DFT results

Q: What does HSE06 give for the (Al_Ge–Al_Ge) defect complex in alpha-quartz GeO2 (P3121, no. 152) (charge -1, spin 1/2, about C1 symmetry, nucleus: Ge with 4 O at 1.70 to 1.75 Å, 3.66 Å from the atom with the most spin) (remark: the isotropic part lacks core polarization)?
A: The isotropic hyperfine coupling A_iso of the ⁷³Ge nucleus is 0.97 MHz and the uniaxial part (A∥ − A_iso)/2 of the Ge-73 hyperfine tensor is -0.07 MHz.

Q: What does r²SCAN on HSE06 geometries give for the (P_N–Mn_Ga) defect complex in GaN (charge +2, spin 1, about C3v symmetry)?
A: The N↑ − N↓ summed over all Ga atoms is 0.11 electrons, the N↑ − N↓ summed over all Mn atoms is 2.05 electrons, the N↑ − N↓ summed over all N atoms is -0.11 electrons and the N↑ − N↓ summed over all P atoms is -0.05 electrons.